{"compound": "a-InGaO (In:Ga = 3:1)", "system": "H atom (neighbours In at 2.10 Å (which has 4 O), In at 2.16 Å (5 O), In at 2.26 Å (5 O); nearest O at 2.72 and 2.91 Å) at an O vacancy holding two H (charge +2; as one H on metal and a hydroxyl; the missing O was bonded to 4 In; nearest metals In at 2.2 Å, In at 2.2 Å, In at 2.2 Å, In at 2.7 Å and In at 3.8 Å)", "method": "DFT-r2SCAN", "remark": "such values missed their lab check, which had only other elements; a learned potential made the glass", "quadrupole coupling C_Q of ²H [MHz]": -0.021, "field-gradient asymmetry η": 0.86}
{"compound": "quartz-type germania", "system": "Mg dopant on a Ge site, total magnetic moment 4 μB for q = +2 and 3 μB for q = +1, metastable configuration at q = +1", "method": "HISS + one-dimensional multiphonon theory with HSE06 coupling", "remark": "it has rearranged away from the named sites; the same atoms are lower as another defect; the spin is unsure; a real capture probably passes through an excited state; the repulsion is overstated; such values missed their lab check badly, and real capture can be far faster", "direct multiphonon capture cross-section at 300 K (hole capture at charge +1) [cm²]": 1.2e-23}
{"compound": "cubic ZnS (F-43m) doped with Cl on 3.12% of the S sites (8.0×10²⁰ cm⁻³)", "system": "regularly spaced neutral dopants, constrained to the pristine r2SCAN cell, no SO coupling", "method": "LAK on r2SCAN geometries", "remark": "not checked against measurements", "number of free electrons per dopant": 1}
{"compound": "(101)-oriented α-cristobalite SiO2 with 4.9 single surface silanol groups per square nanometer", "system": "etch step (*CH2)SiF(CH3)2 + HF(g) → *CH3 + SiF2(CH3)2(g) (HF breaking the last Si-C back bond), 1.63 nm² slab model", "method": "r2SCAN+rVV10", "highest occupied level of the slab (before the step, relative to vacuum) [eV]": -7.63, "lowest unoccupied level of the slab (before the step, relative to vacuum) [eV]": -1.11, "change in the cell's outward dipole (at the transition state, from the surface before the step) [e Å]": -0.23}